Q: What does HSE06 hybrid DFT give for the (101) surface of Sc2HfRu3 (P4/mmm) (12.1 Å film)?
A: The DOS near E$_F$ (about ±0.2 eV) is 0.387 states/eV per atom.

Q: What does HSE06 hybrid DFT give for the (010) surface of BaHOCl (Pnma) (7.1 Å film)?
A: The calculated E$_g$ is 5.46 eV.